[ωB97M-V/SMD//B3LYP-D4] the first intermediate in the aqueous cleavage of the Si-N bond of Si(NHSiH3)2(OH)-NHSiH3 (a cluster model of silicon nitride) by HF with H3PO4, 3 further explicit waters, etchant at 1 mol/L, its parts already together, associative path; at this point: adduct: Si-N Wiberg bond order (bond to the leaving group) = 0.73, intrinsic atomic orbital charge on the central Si = 1.75 e, intrinsic atomic orbital charge on the leaving N = -1.16 e
[HSE06 on r2SCAN geometries] low-density amorphous InGaZnO4 (5.24 g/cm³), O atom (bonded to 2 In and 1 Zn; 3.92 Å from the defect) at an O vacancy holding one H (charge +1; as H on metal; the missing O was bonded to 2 In, 1 Ga and 1 Zn; nearest metals Ga at 1.8 Å, Zn at 2.0 Å, In at 2.5 Å, In at 3.1 Å and In at 3.7 Å) (remark: such values missed their lab check; a learned potential made the glass): quadrupole coupling C_Q of ¹⁷O = 5.36 MHz